tetragonal ScTiCu4SiAl [P4/mmm] by LAK → average volume per atom 14.0 Å³ per atom
monoclinic PtSBr2 [P21/m], -2% (100) biaxial strain by r2SCAN+rVV10 → average volume per atom 24.4 Å³ per atom
orthorhombic ZnSiAsP [I212121] by r2SCAN → lowest q = 0 optical phonon frequency ν_opt (minus sign if imaginary) 93.29 cm^-1, ⟨ε_∞⟩ 10.18, mean long-wavelength refractive index 3.191
monoclinic TiSnS2Se2 [Pm], under 2 GPa by r2SCAN+D3(BJ) (remark: without LO-TO splitting) → highest phonon wavenumber at q = 0 (without LO–TO splitting) 340 cm^-1
rhombohedral Cd2Pb3S2Te3 [R3m] by PBE0 → theoretical band gap 1.36 eV
Li2TlAlSe4 [I-4] by PET-OMAD-S (machine-learned potential) → elastic tensor component C44 20.51 GPa, ν_VRH 0.319, longitudinal sound velocity v_l (polycrystalline) 3.326 km/s, speed of sound (shear waves, polycrystal) 1.713 km/s, Debye temperature from elastic wave velocities 195.9 K
orthorhombic PtTe5 [Cmmm], under 4.5 GPa by optB88-vdW → average volume per atom 27.8 Å³ per atom
rhombohedral Zn5S2Se2Te [R3m], +3% (10-10) biaxial strain by MACE-MPA-0 (machine-learned potential) → average volume per atom 24.3 Å³ per atom
Mg4SeTe3 [R3m], -2.4% biaxial strain in the (0001) plane by evGW0@r2SCAN → theoretical minimum vertical band gap 3.559 eV
orthorhombic Al2In2N2PAs [Pmm2] by HISS → average volume per atom 17.4 Å³ per atom
Mg3Zn5O8 [P3m1] by r2SCAN+rVV10 → formation energy per atom -2.12 eV atom⁻¹
rhombohedral SrMg2TeO6 [R-3], under 2.5 GPa by r2SCAN → theoretical minimum vertical band gap 4.422 eV